{"compound": "KLaTe2", "space_group": "R-3m, rhombohedral", "method": "rSCAN", "electron band mass [m_e]": 0.58}